- N-decorated V_O near the interface between the (001) face of monoclinic HfO₂ and amorphous SiO₂, 1.5 Å inside the m-HfO₂ layer, measured from interface 1: HISS (remark: one site in one model; a lower state of another sort isn't counted; not checked against measurements) passivation reaction energy (negative if exothermic) exchanging atoms with N2 molecules (Fermi level at mid-gap of monoclinic HfO2) -0.17 eV, passivation reaction energy (negative if exothermic) from NH3, releasing 3/2 H2 (Fermi level at mid-gap of monoclinic HfO2) 1.06 eV
- an O vacancy with added N near the interface of amorphous Al2O3 on amorphous InGa3Zn2O8, 0.8 Å into the amorphous InGa3Zn2O8 from interface 2: hybrid DFT (HSE06) (remark: one site in one model; a lower structure may be missing; the passivant doesn't stay bonded at the defect; includes a wider rearrangement of the stack; an unsure charge correction; not checked against measurements) passivation reaction energy at the midgap Fermi level of amorphous InGa₃Zn₂O₈, chemical potential set by N₂ molecules (negative if exothermic) 1.49 eV, reaction energy of passivation by NH₃ with release of 3/2 H₂, Fermi level at midgap of amorphous InGa₃Zn₂O₈ (negative = exothermic) 2.60 eV